[r2SCAN] V2CoNiSi2 (R-3m, no. 166): formation enthalpy = -0.10 eV/atom